Computed values

RbLiUTe3 (P21/m) by HSE06 => computed Eg^dir 1.55 eV
Ba2GaSbO (P21/m) by r²SCAN+rVV10 => computed Eg^dir 0.52 eV, computed band-gap energy (incl. SOC) 0.33 eV
Ba2CaUO6 (C2/m) by HSE06 => computed Eg^dir 4.13 eV, computed band-gap energy (incl. SOC) 3.82 eV, computed minimum vertical band gap in the presence of SOC 3.83 eV
La2MgPdO6 (P21/c) by HSE06 => computed Eg^dir 3.42 eV, computed band-gap energy (incl. SOC) 3.38 eV